{"compound": "unsupported (110) nanosheet comprising 4 cationic layers of orthorhombic Pbcn-HfO2", "system": "orientation given in the axes of a 4.9 × 5.7 × 5.2 Å cell, both faces clean", "method": "PBEsol in Quantum ESPRESSO on r2SCAN+rVV10 geometries", "remark": "not checked against measurements", "γ_surf (mean of both faces) [J m-2]": 1.46}
{"compound": "freestanding (001)-oriented tetragonal Hf0.5Zr0.5O2 (P42/nmc) thin film with a thickness of 6 cation layers", "system": "indexed with a = 3.6 Å, b = 3.6 Å, c = 5.2 Å, alternating Hf/Zr layers, coverage of 2 HF per 26 Å² surface cell on each side", "method": "LDA on r2SCAN+rVV10 geometries", "remark": "not checked against measurements; it may have no barrier to the lower form; only metastable", "γ_surf (mean of both faces, relative to the crystal and free HF at 0 K) [J m-2]": -0.86, "relative energy ΔE taking the bulk m-phase (P21/c) and isolated HF at 0 K as zero [meV per cation]": -145.4, "binding energy per adsorbed HF relative to the pristine film (negative for favorable binding) [eV]": -2.053}
{"compound": "substrate-free ZrO2 film 4 cation layers thick, cut parallel to the (100) plane of the antipolar Pbca crystal", "system": "orientation given in the axes of a 10.1 × 5.3 × 5.1 Å cell, both faces clean", "method": "HSE06 on r2SCAN+rVV10 geometries", "remark": "not checked against measurements", "γ_surf (mean of both faces) [J m-2]": 1.74, "energy with respect to the bulk monoclinic (P21/c) phase [meV per cation]": 783.5, "energy of the parent bulk crystal relative to the bulk monoclinic (P21/c) phase [meV per cation]": 55.1, "magnitude of the vacuum-level step across the film [eV]": 0.00}